Calculated properties

## wurtzite GaN [P63mc], F on N's site next to Mn on Ga's site, charge -1, spin 5/2, about C1 symmetry, nucleus: Ga with 3 N at 1.96 to 2.03 Å and 1 F at 2.13 Å, 3.17 Å from the atom with the most spin
PBEsol on HSE06 geometries results
quadrupole coupling eQVzz/h of ⁶⁹Ga: 23.3 MHz
net spin on the atom (in its Voronoi cell): 0.038 electrons

## monoclinic gallium(III) oxide, S<sub>O</sub>–S<sub>O</sub> complex, charge +1, spin 1/2, on the O site with 3 Ga at a mean 1.91 Å and the O site with 3 Ga at a mean 1.91 Å, about Ci symmetry, nucleus: Ga with 3 O at 1.81 to 1.83 Å and 1 S at 2.22 Å, 2.22 Å from the atom with the most spin, mean of 2 alike
DD-PBE0 on HSE06 geometries results
remark: this charge is never the stable one
quadrupole coupling eQVzz/h of ⁶⁹Ga: 25.2 MHz
net spin on the atom (in its Voronoi cell): -0.002 electrons